Simulation summary

1. ZrH on ZnS(001): r2SCAN interface energy -1.37 J/m²
2. SiO2 (101) [P41212] on top of β-TeO3 (0001): r2SCAN+rVV10 with HSE06 band edges valence offset (film less substrate) 0.59 eV, conduction offset (film less substrate) 5.00 eV
3. cubic BaF2 (111) grown on graphene: r2SCAN+rVV10 (remark: this method missed its lab check) static permittivity of the film along the normal 7.40
4. hexagonal Tm (10-10) grown on orthorhombic GeS (100): r2SCAN+rVV10 (remark: this method failed a lab check: work of separation) work of separation 2.40 J/m²